First-principles data

orthorhombic YSI (space group Pmmn) | HSE06+D3 | volume: 32 Å³ per atom